| Compound | Symmetry | System | Functional | Average DOS within approximately ±0.4 eV of the Fermi level [states/eV per atom] |
|---|---|---|---|---|
| Rh₅MoV₄ | P4/mmm, No. 123 | - | r2SCAN+SOC | 0.968 |
| orthorhombic PtSi | Pnma, No. 62 | lead incorporated on the silicon sublattice, doped with 6.25% lead | r2SCAN meta-GGA | 0.249 |